When bis(cyclopentadienyl)cobalt adsorbed on a full inhibitor layer of acetylacetone (enol) (bound by Hacac → C5H7O2* + ½ H2; 2.7 per nm²), less one molecule per cell, on clean (111) surface of copper (supercell area of 1.48 nm²) is calculated with r2SCAN+rVV10, the shortest adsorbate–surface C–Cu distance (C of the adsorbate, Cu of the surface) is 2.64 Å, the Co height of the precursor above the pristine layer's top heavy atom is 0.9 Å and the Q$_{Bader}$(adsorbate) is 0.20 e.